First-principles data

Crystal	Space group	System	Functional	Remark	Result
Sn2Ni4Sr	I4/mcm	dilute limit of Au doping	r2SCAN	it replaces Ni; with a chemical potential of 0.0 eV for the replaced atom	solution enthalpy referenced to the pure solute element 0.07 eV
TiSi	Cmcm	dilute limit of As doping	r2SCAN	it replaces Si; with a chemical potential of -0.54 eV for the replaced atom	solution enthalpy referenced to the pure solute element -0.20 eV
AuCu3-type Tl3Y	-	dilute limit of Al doping	r2SCAN	it replaces Tl; with a chemical potential of -0.07 eV for the replaced atom	solution enthalpy referenced to the pure solute element 0.19 eV
purple plague (Al2Au)	-	dilute limit of Sn doping	r2SCAN	it replaces Al; with a chemical potential of -0.63 eV for the replaced atom	solution enthalpy referenced to the pure solute element 0.21 eV
V2AlC MAX phase	P63/mmc	dilute Rh solute	r2SCAN	it replaces Al; with a chemical potential of -0.67 eV for the replaced atom	solution enthalpy referenced to the pure solute element -0.50 eV
MoN	P63/mmc	dilute limit of S doping	r2SCAN	it replaces N; with a chemical potential of -1.09 eV for the replaced atom	solution enthalpy referenced to the pure solute element 1.03 eV
NiPtZn3Sn2	P63/mmc	dilute Al solute	r2SCAN	it replaces Sn; with a chemical potential of -0.09 eV for the replaced atom	solution enthalpy referenced to the pure solute element -0.53 eV
Hf2C	Fd-3m	dilute limit of Bi doping	r2SCAN	it replaces Hf; with a chemical potential of 0.0 eV for the replaced atom	solution enthalpy referenced to the pure solute element 4.05 eV
rock-salt ZrC	Fm-3m	dilute limit of Ir doping	r2SCAN	it replaces Zr; with a chemical potential of -2.01 eV for the replaced atom	solution enthalpy referenced to the pure solute element 2.65 eV
Nb	Im-3m	dilute limit of Y doping	r2SCAN	it replaces Nb	solution enthalpy referenced to the pure solute element 1.64 eV; enthalpy of dissolution per solute atom at saturation 1.64 eV; volume change ΔV 9.3 Å³ per solute atom; vacancy–solute binding energy at the most strongly binding neighbor site 1.11 eV
Ba2IrO4	I4/mmm	dilute Cu solute	r2SCAN	it replaces Ir; with a chemical potential of -0.37 eV for the replaced atom	solution enthalpy referenced to the pure solute element -0.76 eV
hexagonal Ti5Si3	-	dilute limit of Pt doping	r2SCAN	it replaces Si; with a chemical potential of -2.13 eV for the replaced atom	solution enthalpy referenced to the pure solute element -1.67 eV
Ni3PtSi4	P21/m	dilute Cr solute	r2SCAN	it replaces Ni; with a chemical potential of -0.85 eV for the replaced atom	solution enthalpy referenced to the pure solute element 0.03 eV
bcc Cr	-	dilute limit of Ca doping	r2SCAN	it replaces Cr	solution enthalpy referenced to the pure solute element 3.43 eV; enthalpy of dissolution per solute atom at saturation 3.43 eV; volume change ΔV 22.6 Å³ per solute atom
Y2C electride	-	dilute nitrogen substituting for carbon	r2SCAN+rVV10	with a chemical potential of -1.28 eV for the replaced atom	solution enthalpy referenced to the pure solute element -3.93 eV
Ir3Si4	Pnma	dilute limit of La doping	r2SCAN	it replaces Si; with a chemical potential of -0.45 eV for the replaced atom	solution enthalpy referenced to the pure solute element 1.76 eV
δ-HfN	-	dilute limit of Zn doping	r2SCAN	it replaces Hf; with a chemical potential of -1.16 eV for the replaced atom	solution enthalpy referenced to the pure solute element 2.05 eV
D8m W5Si3	-	dilute limit of Al doping	r2SCAN	it replaces Si; with a chemical potential of -0.47 eV for the replaced atom	solution enthalpy referenced to the pure solute element -0.21 eV
Nb3B3C	Cmcm	dilute limit of Al doping	r2SCAN	it replaces Nb; with a chemical potential of -1.38 eV for the replaced atom	solution enthalpy referenced to the pure solute element 0.94 eV
Rh	Fm-3m	dilute limit of Cr doping	r2SCAN	it replaces Rh	solution enthalpy referenced to the pure solute element -0.55 eV; enthalpy of dissolution per solute atom at saturation 0.07 eV; volume change ΔV -0.8 Å³ per solute atom; magnetic moment m of the solute 2.5 Bohr magnetons
AlTi3C4	Pm-3m	dilute limit of Mn doping	r2SCAN	it replaces Al; with a chemical potential of -0.39 eV for the replaced atom	solution enthalpy referenced to the pure solute element -1.47 eV
WGe2	I4/mmm	dilute limit of La doping	r2SCAN	it replaces W; with a chemical potential of 0.0 eV for the replaced atom	solution enthalpy referenced to the pure solute element 2.47 eV
Mn6Ge2B	P-62m	dilute limit of Ga doping	r2SCAN	it replaces Ge; with a chemical potential of -0.48 eV for the replaced atom	solution enthalpy referenced to the pure solute element -0.26 eV
fcc Ag	-	dilute limit of Bi doping	r2SCAN	it replaces Ag	solution enthalpy referenced to the pure solute element 0.53 eV; enthalpy of dissolution per solute atom at saturation 0.53 eV; volume change ΔV 12.9 Å³ per solute atom; vacancy–solute binding energy at the most strongly binding neighbor site 0.26 eV
AlCr2C MAX phase	-	dilute limit of V doping	r2SCAN	it replaces Cr; with a chemical potential of -0.06 eV for the replaced atom	solution enthalpy referenced to the pure solute element -0.87 eV
GaRu5Sc2Si2	P4/mbm	dilute limit of Sn doping	r2SCAN	it replaces Ga; with a chemical potential of -1.02 eV for the replaced atom	solution enthalpy referenced to the pure solute element -0.81 eV
TiHfN2	P4/mmm	dilute limit of Cu doping	r2SCAN	it replaces Ti; with a chemical potential of -2.13 eV for the replaced atom	solution enthalpy referenced to the pure solute element 1.39 eV
L12 FeNi3	Pm-3m	dilute Y solute	r2SCAN	it replaces Fe; with a chemical potential of -0.51 eV for the replaced atom	solution enthalpy referenced to the pure solute element 0.41 eV
Ta3B2	P4/mbm	dilute limit of Ag doping	r2SCAN	it replaces Ta; with a chemical potential of -0.17 eV for the replaced atom	solution enthalpy referenced to the pure solute element 2.31 eV
Fe2P-type Pd2Ge	-	dilute limit of Au doping	r2SCAN	it replaces Pd; with a chemical potential of -0.73 eV for the replaced atom	solution enthalpy referenced to the pure solute element 0.08 eV
Ba2Nb5O9	P4/mmm	dilute La solute	r2SCAN	it replaces Ba; with a chemical potential of -3.02 eV for the replaced atom	solution enthalpy referenced to the pure solute element -2.68 eV
ZrCuSiP	P4/nmm	dilute As solute	r2SCAN	it replaces P; with a chemical potential of -0.81 eV for the replaced atom	solution enthalpy referenced to the pure solute element -0.32 eV